DFT results

the aqueous cleavage of the Si-Ge bond of SiH3-GeH3 (a cluster model of SiGe) by HF2⁻ with NH4⁺, 3 further explicit waters, etchant at 1 mol/L, its parts already together, associative path / ωB97M-V/SMD//B3LYP-D4 (remark: this method missed its lab check) / electronic energy of the pre-reaction complex with respect to the separated reactants -20.6 kJ/mol / electronic energy of TS1 (Si–F bond formation and 2 H transfers) relative to the separated reactants 22.9 kJ/mol / electronic energy of the first intermediate (adduct) relative to the separated reactants 9.1 kJ/mol / electronic energy ΔE of intermediate 2 (after bond scission, with a new group bound to the centre) referenced to the free reactants 25.4 kJ/mol / E_elec(TS3, H transfer) − ΣE_elec(isolated reactants) 37.0 kJ/mol / electronic energy of the post-reactive complex measured from the reactants at infinite separation -109.6 kJ/mol